Computed values

compound & case & method & remark & defect level (+2/+1) above E$_V$ of 4H-SiC [eV] & (+2/+1) level below E$_C$ of 4H-SiC [eV] & (+2/+1) charge transition level above the a-SiO$_2$ VBM [eV] & separation between the amorphous SiO$_2$ conduction-band edge and the +2/+1 trap level, E$_C$ − E$_t$ [eV] & defect level (+1/0) above E$_V$ of 4H-SiC [eV] & (+1/0) level below E$_C$ of 4H-SiC [eV] \\
\hline
a C vacancy near the interface of nitrided SiO2 on the polar faces of 4H-SiC & 1.3 Å into the 4H-SiC from interface 1, the Si face, (0001), of 4H-SiC against nitrided SiO2, at a site bonded to 4 Si & HSE06 & one site in one model; the defect moves or rebonds away from this site; this method missed its lab check & 1.61 & 1.52 & 4.16 & 3.31 & 1.90 & 1.24 \\